DFT results

compound  space group  case  theory  result
Zr₃Sn  #63  -  r²SCAN+SOC  density of states within about 0.2 eV of the Fermi level 0.808 states/eV per atom
Fe₅Rh  #12  -  GGA-PBEsol  density of states within about 0.2 eV of the Fermi level 0.880 states/eV per atom; spin polarisation near the Fermi level 14.98 %; shear modulus (Hill average) 89.63 GPa; Young's modulus (Hill average) 232.7 GPa; largest spin moment on one atom 2.599 μB; Poisson's ratio (Hill average) 0.298
Y4AsTe3  I4/mmm  (100) surface, 12.0 Å film  N12  density of states within about 0.2 eV of the Fermi level 0.542 states/eV per atom
(100) NiTi surface  #62  d_slab = 10.2 Å  r²SCAN  density of states within about 0.2 eV of the Fermi level 0.911 states/eV per atom
(001) Hf₂NiC surface  #63  d_slab = 6.7 Å  HSE  density of states within about 0.2 eV of the Fermi level 0.262 states/eV per atom
(110) MnCo₃Ga₄ surface  #123  d_slab = 7.9 Å  HSEsol  density of states within about 0.2 eV of the Fermi level 0.213 states/eV per atom; spin polarisation near the Fermi level 3.94 %; largest spin moment on one atom 4.011 μB
(100) HfPt₃Pd₄ surface  #71  d_slab = 9.8 Å  LDA  density of states within about 0.2 eV of the Fermi level 0.944 states/eV per atom
VO  #129  -  r²SCAN+D3(BJ)  density of states within about 0.2 eV of the Fermi level 0.655 states/eV per atom; mean Fermi velocity 3.852 10⁵ m/s
(101̄0) LaIrSn surface  #189  d_slab = 6.4 Å  SG4  density of states within about 0.2 eV of the Fermi level 0.765 states/eV per atom
Y2OBr2  C2/m  sheet, 2 layers  rVV10  density of states within about 0.2 eV of the Fermi level 0.607 states/eV per atom
Sc4Zr5  I4/mmm  (110) surface, 13.5 Å film  LDA  density of states within about 0.2 eV of the Fermi level 1.623 states/eV per atom
(001) cubic Zr₂C surface  #227  d_slab = 7.0 Å  r²SCAN  density of states within about 0.2 eV of the Fermi level 0.661 states/eV per atom